{"compound": "La2IrGa2", "space_group": "C2/m", "method": "r²SCAN", "La 5d PDOS at EF (states/eV/La atom)": 0.76, "La 4f PDOS at EF (states/eV/La atom)": 0.10, "Ir 5d PDOS at EF (states/eV/Ir atom)": 0.41, "Ga 4s PDOS at EF (states/eV/Ga atom)": 0.041, "Ga 4p PDOS at EF (states/eV/Ga atom)": 0.61}
{"compound": "CuAl2-type Zr2Rh", "method": "r²SCAN", "Zr 4d PDOS at EF (states/eV/Zr atom)": 1.52, "Rh 4d PDOS at EF (states/eV/Rh atom)": 0.50}
{"compound": "SrScAg2", "space_group": "P4/mmm", "method": "r²SCAN", "Sr 4d PDOS at EF (states/eV/Sr atom)": 1.02, "Sc 3d PDOS at EF (states/eV/Sc atom)": 1.31, "Ag 4d PDOS at EF (states/eV/Ag atom)": 0.063}
{"compound": "Sc11Ru4", "space_group": "Fm-3m", "method": "r²SCAN", "Sc 3d PDOS at EF (states/eV/Sc atom)": 0.43, "Ru 4d PDOS at EF (states/eV/Ru atom)": 0.18}
{"compound": "ZrRuGe2", "space_group": "Pbam", "method": "r²SCAN", "Zr 4d PDOS at EF (states/eV/Zr atom)": 0.67, "Ru 4d PDOS at EF (states/eV/Ru atom)": 0.60, "Ge 4s PDOS at EF (states/eV/Ge atom)": 0.015, "Ge 4p PDOS at EF (states/eV/Ge atom)": 0.12}
{"compound": "Zr2RhZn2In6", "space_group": "P4/mmm", "method": "r²SCAN", "Zr 4d PDOS at EF (states/eV/Zr atom)": 0.70, "Rh 4d PDOS at EF (states/eV/Rh atom)": 0.42, "Zn 3d PDOS at EF (states/eV/Zn atom)": 0.009, "In 5s PDOS at EF (states/eV/In atom)": 0.023, "In 5p PDOS at EF (states/eV/In atom)": 0.19}
{"compound": "PtAu2Zn", "space_group": "P4/mmm", "method": "r²SCAN", "Pt 5d PDOS at EF (states/eV/Pt atom)": 0.11, "Au 5d PDOS at EF (states/eV/Au atom)": 0.055, "Zn 3d PDOS at EF (states/eV/Zn atom)": 0.003}
{"compound": "BaAu12Ga6", "space_group": "R-3m", "method": "r²SCAN", "Ba 5d PDOS at EF (states/eV/Ba atom)": 0.46, "Au 5d PDOS at EF (states/eV/Au atom)": 0.10, "Ga 4s PDOS at EF (states/eV/Ga atom)": 0.084, "Ga 4p PDOS at EF (states/eV/Ga atom)": 0.37}